Relaxed structures from a DFT study of C on In's site at the P core of the 90° Shockley partial in InP (F-43m)

They can include metastable forms and reference structures, such as a clean host or a free molecule. Learned potentials proposed many of the starting structures, and made any amorphous part.

The defect in the dipole's cell (CIn287P288, charge -1), relaxed in r2SCAN:
576
Lattice="20.4103 -20.5032 0.021 22.9027 20.5032 -0.0398 0 0 16.707" pbc="T T T"
In 23.602 -16.668 0.013
P 16.279 -14.084 0.016
In 18.699 -13.234 0.012
P 18.681 -10.671 0.007
P 11.418 -10.65 0.028
P 21.156 -7.257 0.002
In 30.685 -6.542 0.011
In 8.946 -6.362 0.02
In 23.569 -6.394 -0.002
P 31.219 -4.035 0.027
P 37.691 -3.946 -0.009
P 8.846 -3.809 0.018
P 23.754 -3.834 -0.006
In 3.939 -2.983 0.011
In 18.957 -2.983 -0.004
In 1.09 0.421 0.008
In 8.178 0.396 0.038
P 36.87 2.948 0.007
P 22.076 2.993 -0.013
In 17.377 3.899 -0.008
In 24.494 3.867 -0.012
In 39.279 3.856 -0.017
P 17.435 6.443 -0.001
P 24.598 6.424 -0.007
P 31.877 6.4 0.046
In 19.827 7.281 -0.009
In 27.02 7.27 0.004
In 34.307 7.27 0.003
P 19.831 9.832 -0.003
P 27.047 9.832 -0.003
In 15.036 10.586 0.014
In 22.226 10.693 -0.011
In 29.467 10.694 0.012
P 22.167 13.25 -0.017
P 29.432 13.256 -0.011
In 17.362 14.011 -0.014
In 24.57 14.106 -0.019
P 24.426 16.662 -0.034
C 33.029 -3.921 0.085
P 3.517 -0.445 0.071
In 31.869 3.824 0.114
P 14.997 13.121 0.057
In 14.55 0.584 0.195
P 33.994 -0.715 1.026
In 12.059 0.585 1.462
P 33.874 -3.969 1.692
P 36.042 -0.562 1.817
P 12.761 -3.715 1.93
In 12.677 -6.292 2.033
P 27.409 -3.862 2.016
In 29.864 -3.053 2.007
In 36.326 -3.113 1.954
P 30.128 -0.486 1.989
In 25.409 0.446 1.986
P 11.424 3.026 2.013
In 6.746 3.881 2.034
In 13.787 3.928 2.046
In 9.056 7.254 2.027
P 17.613 -17.505 2.102
In 20.023 -16.649 2.103
P 19.91 -14.092 2.098
P 27.071 -14.078 2.067
In 15.032 -13.252 2.106
In 22.317 -13.24 2.094
P 15.043 -10.672 2.098
P 22.293 -10.681 2.088
P 29.436 -10.712 2.073
In 31.853 -9.956 2.087
In 10.214 -9.751 2.123
In 17.472 -9.816 2.097
In 24.694 -9.818 2.086
P 31.824 -7.435 2.086
P 24.746 -7.26 2.082
P 10.231 -7.165 2.108
P 17.533 -7.249 2.1
In 34.157 -6.49 2.11
In 19.963 -6.398 2.091
In 27.151 -6.415 2.075
P 5.204 -3.814 2.113
P 20.137 -3.837 2.094
In 22.57 -2.967 2.076
In 7.634 -2.917 2.146
In 15.295 -2.929 2.059
P 15.916 -0.442 2.118
P 22.965 -0.422 2.055
In 4.77 0.423 2.136
In 18.289 0.427 2.107
In 40.833 0.446 2.054
P 4.38 2.969 2.075
P 18.509 2.985 2.081
P 25.716 2.997 2.063
In 35.542 3.743 2.094
In 28.173 3.831 2.08
In 20.903 3.855 2.082
P 35.511 6.343 2.079
P 21.002 6.413 2.083
P 28.243 6.401 2.089
P 13.839 6.46 2.079
In 16.24 7.259 2.093
In 23.404 7.281 2.086
In 30.674 7.258 2.145
P 16.235 9.803 2.112
P 23.428 9.841 2.083
P 30.701 9.84 2.104
In 18.623 10.662 2.087
In 25.839 10.701 2.085
P 18.564 13.211 2.087
P 25.798 13.263 2.075
In 20.947 14.086 2.072
In 28.215 14.131 2.082
P 20.801 16.64 2.062
In 23.19 17.508 2.059
P 22.828 20.056 2.055
P 7.226 -0.38 2.256
P 33.031 2.967 2.258
In 32.435 0.48 2.613
P 12.323 -0.421 3.857
In 28.873 0.408 4.015
In 37.103 0.458 4.007
P 37.541 -3.895 4.1
P 23.777 -3.842 4.142
In 26.212 -3.001 4.104
In 32.992 -3.034 4.144
In 39.92 -2.987 4.115
In 11.648 -2.885 4.092
P 26.482 -0.445 4.114
P 39.563 -0.431 4.081
P 14.926 2.966 4.12
P 7.871 3.096 4.144
In 10.264 3.927 4.111
In 39.281 3.852 4.144
P 10.254 6.467 4.118
P 21.218 -17.52 4.189
In 23.619 -16.664 4.188
P 16.279 -14.09 4.188
P 23.502 -14.109 4.182
In 25.898 -13.255 4.172
In 18.699 -13.239 4.185
P 11.422 -10.665 4.202
P 18.685 -10.678 4.18
P 25.856 -10.703 4.172
In 28.254 -9.876 4.163
In 13.838 -9.758 4.178
In 21.1 -9.824 4.176
P 21.162 -7.265 4.172
P 28.26 -7.334 4.168
P 13.869 -7.174 4.155
In 30.675 -6.597 4.169
In 16.324 -6.361 4.184
In 23.57 -6.395 4.165
In 9.026 -6.23 4.2
P 30.709 -4.076 4.152
P 16.455 -3.799 4.189
P 9.059 -3.625 4.206
In 3.913 -2.993 4.192
In 18.929 -2.964 4.177
P 3.525 -0.449 4.181
P 19.378 -0.43 4.234
In 1.12 0.43 4.16
In 14.722 0.395 4.195
In 21.811 0.438 4.175
P 29.367 2.943 4.184
P 22.093 2.991 4.165
P 36.845 3.002 4.172
In 17.313 3.831 4.163
In 24.513 3.856 4.157
P 17.405 6.391 4.18
P 24.616 6.422 4.167
In 12.654 7.27 4.169
In 19.799 7.252 4.171
In 27.036 7.285 4.174
In 34.31 7.25 4.174
P 12.636 9.805 4.177
P 19.816 9.808 4.174
P 27.074 9.856 4.171
In 15.018 10.668 4.176
In 22.211 10.68 4.171
In 29.496 10.744 4.184
P 14.961 13.22 4.189
P 22.153 13.237 4.163
P 29.5 13.325 4.166
In 17.345 14.063 4.16
In 24.556 14.093 4.161
P 24.409 16.648 4.15
P 31.876 6.377 4.258
In 8.352 0.578 4.385
In 31.85 3.796 4.351
P 32.264 -0.602 5.077
In 10.841 0.581 5.652
P 30.205 -0.616 5.945
P 27.251 -3.893 6.245
P 20.156 -3.845 6.246
In 29.656 -3.12 6.218
In 22.594 -2.981 6.236
In 36.461 -3.045 6.247
P 36.142 -0.483 6.152
In 25.396 0.446 6.237
In 40.812 0.431 6.162
P 11.431 3.029 6.175
In 13.823 3.848 6.223
In 20.896 3.842 6.25
In 28.143 3.847 6.247
P 13.835 6.403 6.239
In 9.064 7.27 6.217
P 18.551 13.217 6.243
P 25.785 13.246 6.25
In 20.933 14.104 6.239
In 28.201 14.109 6.248
P 20.749 16.66 6.196
In 23.154 17.516 6.219
P 22.838 20.072 6.205
P 17.591 -17.516 6.274
In 20.008 -16.662 6.276
P 19.9 -14.102 6.276
P 27.079 -14.072 6.274
In 22.309 -13.25 6.271
In 15.07 -13.215 6.277
P 22.282 -10.69 6.268
P 29.448 -10.688 6.255
P 15.057 -10.647 6.262
In 31.85 -9.877 6.282
In 10.217 -9.758 6.29
In 17.486 -9.809 6.267
In 24.682 -9.828 6.257
P 24.724 -7.273 6.258
P 31.844 -7.341 6.289
P 10.232 -7.171 6.284
P 17.546 -7.249 6.257
In 34.215 -6.464 6.321
In 19.973 -6.399 6.258
In 27.129 -6.445 6.257
In 12.676 -6.295 6.268
P 34.119 -3.92 6.318
P 5.177 -3.842 6.274
P 12.753 -3.712 6.273
In 7.596 -2.922 6.271
In 15.268 -2.915 6.302
P 6.981 -0.434 6.321
P 22.983 -0.438 6.256
In 4.61 0.42 6.305
In 18.134 0.431 6.308
P 4.374 2.979 6.263
P 18.489 2.979 6.255
P 25.702 2.996 6.252
In 6.75 3.881 6.259
In 35.633 3.857 6.299
P 20.997 6.404 6.258
P 28.236 6.413 6.268
P 35.554 6.419 6.268
In 16.217 7.271 6.256
In 23.402 7.268 6.254
In 30.663 7.279 6.322
P 16.213 9.827 6.266
P 23.423 9.83 6.258
P 30.698 9.853 6.28
In 18.611 10.664 6.253
In 25.835 10.686 6.258
P 15.673 -0.379 6.416
P 33.219 2.944 6.442
In 33.845 0.452 6.8
P 10.57 -0.44 8.03
In 29.161 0.429 8.194
In 37.351 0.407 8.195
In 25.891 -13.207 8.347
P 25.872 -10.658 8.348
In 28.277 -9.826 8.341
P 28.307 -7.273 8.348
P 13.904 -7.224 8.331
In 23.565 -6.399 8.349
P 37.637 -3.917 8.348
P 16.518 -3.84 8.345
P 23.737 -3.839 8.344
In 18.975 -2.988 8.347
In 26.151 -2.967 8.332
In 11.271 -2.906 8.262
P 19.385 -0.452 8.342
P 39.736 -0.451 8.295
P 26.67 -0.436 8.264
In 21.792 0.434 8.326
P 7.93 2.977 8.325
P 22.082 2.985 8.34
P 29.4 2.976 8.321
P 15.007 3.097 8.332
In 10.291 3.887 8.273
In 17.376 3.911 8.341
In 24.501 3.856 8.341
In 39.283 3.853 8.339
P 10.252 6.434 8.298
P 24.601 6.415 8.347
P 17.432 6.458 8.343
In 12.652 7.245 8.32
In 19.824 7.295 8.343
P 12.642 9.786 8.331
P 19.82 9.848 8.348
In 22.217 10.704 8.341
P 22.148 13.263 8.334
P 29.431 13.254 8.344
In 17.363 14.041 8.338
In 24.556 14.11 8.334
P 24.393 16.666 8.319
In 19.59 17.492 8.324
P 21.207 -17.524 8.367
In 23.604 -16.663 8.367
P 16.277 -14.088 8.37
P 23.506 -14.102 8.36
In 18.697 -13.236 8.366
P 11.417 -10.658 8.384
P 18.679 -10.674 8.361
In 13.846 -9.794 8.358
In 21.095 -9.821 8.356
P 21.152 -7.26 8.355
In 8.946 -6.364 8.374
In 16.348 -6.393 8.351
In 30.706 -6.438 8.368
P 30.798 -3.875 8.364
P 8.847 -3.81 8.371
In 3.916 -2.982 8.365
P 3.514 -0.442 8.428
In 1.089 0.422 8.369
In 8.18 0.402 8.391
P 36.87 2.943 8.368
P 31.884 6.364 8.403
In 27.022 7.262 8.359
In 34.305 7.26 8.36
P 27.048 9.826 8.351
In 15.023 10.657 8.363
In 29.466 10.692 8.369
P 14.971 13.211 8.404
In 14.553 0.584 8.548
In 31.876 3.778 8.48
In 33.201 -3.086 8.597
P 33.931 -0.613 9.253
In 12.06 0.588 9.812
P 35.995 -0.633 10.115
P 12.764 -3.717 10.281
P 27.078 -14.068 10.42
In 22.314 -13.244 10.447
P 22.287 -10.686 10.442
P 29.445 -10.69 10.425
In 31.854 -9.905 10.434
In 24.687 -9.823 10.44
P 31.84 -7.371 10.438
P 24.732 -7.268 10.437
In 19.961 -6.401 10.446
In 27.135 -6.425 10.435
In 12.677 -6.295 10.386
P 27.266 -3.869 10.431
In 22.584 -2.973 10.445
In 15.301 -2.931 10.409
P 30.074 -0.502 10.375
P 22.97 -0.428 10.413
In 25.415 0.433 10.35
In 40.819 0.44 10.415
P 4.385 2.973 10.428
P 11.426 3.03 10.362
P 18.51 2.985 10.426
P 25.719 2.985 10.42
In 28.176 3.815 10.439
In 6.75 3.889 10.387
In 13.789 3.932 10.394
In 20.904 3.855 10.43
P 35.505 6.322 10.436
P 21.001 6.413 10.43
P 28.245 6.388 10.442
P 13.841 6.464 10.423
In 9.062 7.272 10.379
In 16.238 7.277 10.434
In 23.402 7.281 10.433
P 16.225 9.825 10.448
P 23.425 9.842 10.429
In 18.614 10.679 10.442
In 25.836 10.7 10.434
P 18.548 13.234 10.448
P 25.793 13.263 10.422
In 20.936 14.096 10.431
In 28.211 14.131 10.432
P 20.754 16.65 10.444
In 23.158 17.506 10.42
P 22.816 20.057 10.413
P 17.61 -17.51 10.46
In 20.021 -16.652 10.457
P 19.907 -14.096 10.451
In 15.026 -13.264 10.46
P 15.039 -10.682 10.452
In 10.213 -9.756 10.477
In 17.468 -9.821 10.451
P 17.531 -7.254 10.454
P 10.231 -7.169 10.46
P 5.199 -3.813 10.457
P 20.145 -3.841 10.454
In 36.474 -3.156 10.482
In 29.667 -3.045 10.464
In 7.63 -2.917 10.494
P 15.918 -0.444 10.469
In 4.772 0.426 10.489
In 18.291 0.426 10.455
In 35.537 3.72 10.456
In 30.678 7.242 10.495
P 30.703 9.827 10.455
In 34.211 -6.517 10.559
P 7.226 -0.38 10.607
P 33.034 2.879 10.622
P 34.121 -3.985 10.8
In 32.378 0.397 11.046
P 12.323 -0.421 12.206
In 11.648 -2.885 12.44
P 39.522 -0.439 12.429
In 28.859 0.406 12.418
In 37.033 0.409 12.388
P 21.219 -17.521 12.542
In 23.62 -16.665 12.541
P 16.269 -14.106 12.543
P 23.501 -14.11 12.534
In 25.897 -13.257 12.525
In 18.69 -13.249 12.538
P 18.679 -10.686 12.534
P 25.854 -10.704 12.525
In 28.253 -9.878 12.518
In 13.836 -9.763 12.531
In 21.094 -9.83 12.531
P 21.155 -7.27 12.528
P 28.26 -7.337 12.521
P 13.868 -7.177 12.508
In 30.674 -6.594 12.541
In 16.323 -6.363 12.538
In 23.562 -6.4 12.524
In 9.025 -6.231 12.55
P 30.695 -4.071 12.531
P 16.455 -3.8 12.543
P 23.763 -3.846 12.537
In 3.916 -2.993 12.538
In 18.928 -2.964 12.53
P 3.524 -0.45 12.532
P 26.471 -0.448 12.494
In 1.12 0.43 12.512
In 14.722 0.393 12.544
In 21.808 0.437 12.529
P 14.926 2.965 12.468
P 22.091 2.99 12.515
P 36.831 2.963 12.53
P 7.871 3.093 12.496
In 17.313 3.829 12.507
In 39.268 3.833 12.499
In 10.263 3.923 12.461
In 24.511 3.856 12.508
P 17.405 6.388 12.516
P 24.614 6.421 12.516
P 10.253 6.463 12.466
In 34.306 7.242 12.529
In 12.653 7.264 12.512
In 19.799 7.251 12.518
In 27.034 7.283 12.522
P 12.638 9.798 12.51
P 19.816 9.807 12.518
P 27.073 9.855 12.518
In 22.211 10.679 12.519
In 29.495 10.742 12.53
P 22.154 13.236 12.511
P 29.5 13.323 12.513
In 17.355 14.064 12.55
In 24.556 14.092 12.511
P 24.412 16.647 12.493
P 11.42 -10.671 12.555
P 9.059 -3.626 12.553
In 26.194 -3.003 12.557
In 39.926 -2.989 12.555
P 19.376 -0.43 12.585
P 29.366 2.936 12.552
P 31.878 6.354 12.605
In 15.034 10.62 12.554
P 14.994 13.16 12.606
P 37.548 -3.889 12.664
In 8.353 0.575 12.737
In 31.86 3.767 12.712
In 32.961 -3.099 12.998
P 32.29 -0.588 13.556
In 10.841 0.577 14.003
P 30.206 -0.641 14.338
P 36.063 -0.495 14.543
In 40.8 0.43 14.508
P 11.429 3.024 14.527
P 17.59 -17.517 14.626
In 20.008 -16.663 14.627
P 19.898 -14.104 14.628
P 27.071 -14.084 14.627
In 22.307 -13.252 14.623
In 15.066 -13.22 14.631
P 15.055 -10.651 14.615
P 22.28 -10.692 14.621
P 29.438 -10.715 14.605
In 31.847 -9.934 14.625
In 10.216 -9.756 14.64
In 17.484 -9.811 14.621
In 24.681 -9.831 14.61
P 31.833 -7.409 14.635
P 17.543 -7.251 14.612
P 24.722 -7.275 14.613
P 10.23 -7.169 14.635
In 27.127 -6.454 14.612
In 19.97 -6.4 14.615
In 12.675 -6.295 14.619
P 5.184 -3.843 14.619
P 20.141 -3.844 14.609
P 12.749 -3.711 14.624
In 22.573 -2.976 14.613
In 7.601 -2.924 14.62
P 22.971 -0.434 14.616
In 25.381 0.459 14.607
P 4.371 2.974 14.615
P 18.485 2.98 14.603
P 25.696 3.007 14.608
In 13.821 3.84 14.572
In 20.892 3.841 14.599
In 6.747 3.871 14.611
In 28.137 3.857 14.607
P 13.833 6.394 14.584
P 20.996 6.403 14.606
P 28.233 6.421 14.619
P 35.551 6.411 14.62
In 9.057 7.247 14.569
In 16.226 7.232 14.61
In 23.4 7.268 14.603
P 16.235 9.778 14.627
P 23.424 9.829 14.605
P 30.696 9.856 14.626
In 18.623 10.645 14.61
In 25.836 10.685 14.607
P 18.574 13.194 14.61
P 25.789 13.245 14.598
In 20.95 14.09 14.6
In 28.204 14.108 14.597
P 20.807 16.648 14.574
In 23.194 17.519 14.578
P 22.833 20.071 14.552
In 34.203 -6.546 14.726
P 27.343 -3.905 14.659
In 29.788 -3.172 14.698
In 15.263 -2.914 14.653
P 6.981 -0.437 14.672
In 4.611 0.416 14.656
In 18.13 0.433 14.658
In 35.611 3.844 14.655
In 30.662 7.283 14.662
In 36.295 -3.041 14.785
P 15.669 -0.378 14.768
P 33.203 2.934 14.812
P 33.93 -4.042 15.227
In 33.811 0.452 15.39
P 10.57 -0.44 16.384
In 11.27 -2.906 16.616
P 39.742 -0.453 16.643
P 26.669 -0.428 16.617
In 29.162 0.442 16.552
In 37.353 0.405 16.551
In 10.289 3.875 16.628
P 21.204 -17.526 16.718
P 23.499 -14.109 16.712
In 25.883 -13.221 16.7
P 25.86 -10.675 16.7
In 28.268 -9.862 16.693
In 13.847 -9.79 16.71
In 21.098 -9.819 16.71
P 28.278 -7.316 16.698
P 13.902 -7.22 16.684
In 16.346 -6.391 16.705
P 16.506 -3.838 16.699
In 26.173 -2.967 16.696
P 19.375 -0.447 16.696
In 21.781 0.443 16.682
P 7.926 2.97 16.678
P 29.398 2.991 16.675
P 15.003 3.096 16.687
P 10.247 6.419 16.652
In 12.652 7.219 16.673
P 12.641 9.754 16.683
In 19.621 17.496 16.67
